DFT results

With r2SCAN, we obtain for a (110) slab of LiBa₂Fe₂N₃ (C2/c) (outermost layer N, subsurface Fe) a surface energy γ of 0.91 J/m^2.